| formula | symmetry | functional | remark | net magnetic moment μ [μ_B/atom] |
|---|---|---|---|---|
| AgLi2As | No. 63 | r2SCAN+rVV10 | - | 0.00 |
| LiRu2Rh | P3m1 | r2SCAN meta-GGA | the magnetic order is undecided | 0.04 |
| CuNbTi | No. 107 | r2SCAN+rVV10 | - | 0.19 |
| ZnWO4 | P2/c | r2SCAN+rVV10 | - | 0.00 |
| Bi2KO2Cl3 | No. 63 | r2SCAN meta-GGA | - | 0.00 |
| CdAuYb | No. 189 | r2SCAN meta-GGA | - | 0.00 |
| HgSrSi | No. 74 | r2SCAN meta-GGA | - | 0.00 |
| NiNa2Se2 | No. 36 | r2SCAN meta-GGA | - | 0.00 |